Computed values

Calculations on β-OsP4 (P-1, #2) (at 600 K) with r2SCAN meta-GGA yield a lattice thermal conductivity of 12 W m-1 K-1, a lattice contribution to thermal conductivity in the isotopically pure limit of 12 W m-1 K-1, a lattice thermal conductivity including grain-boundary scattering (100 nm grains) of 6.4 W m-1 K-1, a lattice contribution to the thermal diffusivity of 4.8 mm²/s, a CV per unit volume of 2.50 MJ/(m³ K) and a specific-heat-weighted anharmonic phonon linewidth in percent of frequency of 0.81.
Calculations on Cd2ZnSe3 (Imm2) with HSE06 + SOC yield a number density of carriers of each sign without doping at 900 K of 9.3e+14 cm^-3.
Calculations on tetragonal La2Cu2O2TeSe (P4mm, #99) with r2SCAN meta-GGA (remark: signs depend on the cell's orientation) yield a r51 (ionic) of 1.17 pm/V, a r33 (ionic) of 0.65 pm/V and a r13 (ionic) of -0.45 pm/V.
Calculations on triclinic Se2S (P1, #1) with r2SCAN+rVV10 yield an E_nonpolar − E_polar of 355 meV/atom.